Calculations on PdAgAuSe (Amm2, #38) (1 + 1 superlattice) with PET-OMAD-S (machine-learned potential) yield an E_form of 0.0 eV atom⁻¹. Calculations on Sr2Sb2O4BrCl (Pm) (1 + 1 superlattice) with MACE-MPA-0 (machine-learned potential) yield an E_form of -2.2 eV atom⁻¹. With LDA, we obtain for YLuAg2Te4 (P-3m1, #164) (1 + 1 superlattice) a hole effective mass m_h* harmonically averaged over directions of 0.203 m_0. Calculations on Cu2AlGaS4 (P2221, #17) (2 + 2 superlattice) with HSE06 yield an Al–neighbour distance averaged over the 4 closest atoms of 2.261 angstrom. With LAK, we obtain for Nb6TlIn (Pm-3, #200) (1 + 1 superlattice) a cell volume per atom of 20 Å³ per atom. With r2SCAN, we obtain for HfMn2Co2Zn (P-4m2, #115) (2 + 2 superlattice) (remark: doubtful) a Voigt–Reuss–Hill shear modulus of 57.82 GPa, a Hill Young's modulus E_H of 132.0 GPa, a ν (Hill average) of 0.142, a longitudinal wave speed c_L in a polycrystal of 3.840 km/s, a polycrystalline transverse sound velocity of 2.481 km/s and a Debye temperature from elastic wave velocities of 337.2 K. With RPA@r2SCAN, we obtain for MoSe2F (R-3m, #166) (remark: doubtful: the cell's symmetry or starting geometry may have kept it from a lower structure) an E_form of -0.5 eV atom⁻¹. Calculations on IrPtCu (C2/m) with MACE-MPA-0 (machine-learned potential) yield an E_form of 0.0 eV atom⁻¹. Measurements on Co0.5Ni0.5 (alloy, fcc, Fm-3m) find a saturation moment per atom of 1.173 μB (298 K). With LDA, we obtain for CoNi (P4/mmm, #123) (3 + 3 superlattice) a magnetic moment of 1.1 Bohr magnetons per atom. Calculations on Ti3Te2Se (R32) with mBEEF (remark: doubtful: it includes the strain energy of another functional's geometry) yield an E_form of -0.8 eV atom⁻¹. Calculations on Hf4Ni (I4/mmm, #139) with PBEsol yield a cell volume per atom of 19 Å³ per atom. With r2SCAN, we obtain for NbWC2 (Pmc21, #26) (2 + 2 superlattice) a cell volume per atom of 11 Å³ per atom.